Calculated properties

We ran PET-OMat-S (machine-learned potential) on In3GaP3Sb (space group R3m) (+3% uniaxial strain along [1-100]) and found that its strain energy is 6.207 meV per atom and its longitudinal stress in uniaxial tension (+) or compression (−) is 2.436 GPa.
We ran PBEsol on MgZn2O3 (space group I-4m2) (+2% biaxial strain in the (001) plane, other dimensions held) and found that its strain energy is 6.838 meV per atom and its average in-plane stress (σxx + σyy)/2 (tensile > 0) is 5.371 GPa.
We ran PBEsol on Cd4MgS4Se (space group R3m) (+1.6% biaxial strain in the (11-20) plane) and found that its strain energy is 3.479 meV per atom and its average in-plane stress (σxx + σyy)/2 (tensile > 0) is 1.404 GPa.
When Pb4SnSe2Te3 (space group R3m) (-3% biaxial strain in the (0001) plane) is calculated with MACE-MPA-0 (machine-learned potential), the strain energy is 10.21 meV per atom and the average in-plane stress (σxx + σyy)/2 (tensile > 0) is -1.668 GPa.
When Ta (space group Im-3m) (-0.5% biaxial strain in the (111) plane) is calculated with PET-OMAD-S (machine-learned potential), the strain energy is 0.285 meV per atom and the average in-plane stress (σxx + σyy)/2 (tensile > 0) is -0.602 GPa.
We ran PBEsol+U on Cu2ZnHfS4 (space group I-42m) (+1.6% biaxial strain in the (001) plane) and found that its strain energy is 2.310 meV per atom and its average in-plane stress (σxx + σyy)/2 (tensile > 0) is 1.257 GPa.
When Cs2TiSe3 (space group Cmcm) (-2% biaxial strain in the (010) plane) is calculated with SG4, the strain energy is 3.934 meV per atom and the average in-plane stress (σxx + σyy)/2 (tensile > 0) is -0.896 GPa.
When ZnZrF6 (space group R-3) (+0.8% uniaxial strain along [0001]) is calculated with r2SCAN, the strain energy is 0.549 meV per atom and the longitudinal stress in uniaxial tension (+) or compression (−) is 0.828 GPa.
When rhombohedral BaBiO3 (space group R-3) (+2.25% biaxial strain in the (11-20) plane, other dimensions held) is calculated with r2SCAN (remark: doubtful: the cells may differ in a second way, such as a distortion that only some of them made, so their differences needn't come from the stated change), the strain energy is 11.74 meV per atom.
When Cd4SSe3 (space group Pm) (-0.8% biaxial strain in the (001) plane) is calculated with revTPSS, the strain energy is 0.829 meV per atom and the average in-plane stress (σxx + σyy)/2 (tensile > 0) is -0.502 GPa.
When Sr2Ru4Si2AsP (space group Amm2) (-1% uniaxial strain along [010]) is calculated with MACE-MPA-0 (machine-learned potential), the strain energy is 1.329 meV per atom and the longitudinal stress in uniaxial tension (+) or compression (−) is -2.284 GPa.
We ran vdW-DF3-opt2 on Mg2STe (space group P3m1) (-1% uniaxial strain along [0001]) and found that its strain energy is 0.442 meV per atom and its longitudinal stress in uniaxial tension (+) or compression (−) is -0.501 GPa.
When BaMgS2O8 (space group R-3) (+2.4% biaxial strain in the (10-10) plane, other dimensions held) is calculated with r2SCAN, the strain energy is 5.682 meV per atom and the average in-plane stress (σxx + σyy)/2 (tensile > 0) is 2.793 GPa.
We ran SevenNet-l3i5 (machine-learned potential) on CaAl2Te4 (space group P4/nbm) (+0.5% biaxial strain in the (001) plane) and found that its strain energy is 0.239 meV per atom and its average in-plane stress (σxx + σyy)/2 (tensile > 0) is 0.237 GPa.
When SrMg2Ti2O7 (space group Imm2) (-3% uniaxial strain along [100]) is calculated with rigid-ion Morse (force field) (remark: doubtful), the strain energy is 2.922 meV per atom and the longitudinal stress in uniaxial tension (+) or compression (−) is -2.712 GPa.
When In4BiSb3 (space group P-43m) (+0.8% uniaxial strain along [001]) is calculated with optB88-vdW, the strain energy is 0.169 meV per atom and the longitudinal stress in uniaxial tension (+) or compression (−) is 0.205 GPa.
We ran PBEsol+D4 on BaLaNO (space group R3m) (+0.5% biaxial strain in the (10-10) plane) and found that its strain energy is -0.239 meV per atom and its average in-plane stress (σxx + σyy)/2 (tensile > 0) is 0.257 GPa.
We ran r2SCAN on In2GaAlSe4 (space group C2) (+1.5% biaxial strain in the (001) plane) and found that its strain energy is 1.398 meV per atom and its average in-plane stress (σxx + σyy)/2 (tensile > 0) is 0.467 GPa.
We ran r2SCAN on thortveitite-type In2Si2O7 (+2% uniaxial strain along [001], other dimensions held) and found that its strain energy is 3.593 meV per atom and its longitudinal stress in uniaxial tension (+) or compression (−) is 4.762 GPa.
We ran PET-OMAD-S+D3(BJ) (machine-learned potential) on GaBNAs (space group P-6m2) (-1% biaxial strain in the (0001) plane) and found that its strain energy is 5.133 meV per atom and its average in-plane stress (σxx + σyy)/2 (tensile > 0) is -5.595 GPa.
We ran r2SCAN on CuGaSeTe (space group I212121) (+2.4% biaxial strain in the (100) plane) and found that its strain energy is 6.769 meV per atom and its average in-plane stress (σxx + σyy)/2 (tensile > 0) is 1.793 GPa.
When MgCd4O5 (space group I4/m) (-2% biaxial strain in the (100) plane) is calculated with r2SCAN (remark: doubtful: two programs disagree under PBEsol), the strain energy is 7.356 meV per atom.
When Hg2ZnSeTe2 (space group Imm2) (-2.4% uniaxial strain along [100]) is calculated with LDA, the strain energy is 2.752 meV per atom and the longitudinal stress in uniaxial tension (+) or compression (−) is -1.226 GPa.
When ZrNi2P2 (space group I4/mmm) (+1% biaxial strain in the (100) plane) is calculated with CHGNet 0.3.0 (machine-learned potential), the strain energy is 1.279 meV per atom and the average in-plane stress (σxx + σyy)/2 (tensile > 0) is 1.559 GPa.